Simulation summary

Task: estimate the RPBE result for the H<sub>2</sub>O adsorption complex on clean Rh(111) (associative (non-dissociative) adsorption at 1.01 nm⁻²).
Answer: d<sub>min</sub>(O_ads-Rh_surf) 2.43 Å